First-principles data

gaseous BCl2(StBu), name: (tert-butanethiolato)dichloroborane; ωB97M-V//ωB97X-D3(BJ) (remark: not checked against measurements); vertical IE 9.59 eV; adiabatic IE 9.11 eV; EA (adiabatic) 0.22 eV; vertical detachment energy of the anion 1.27 eV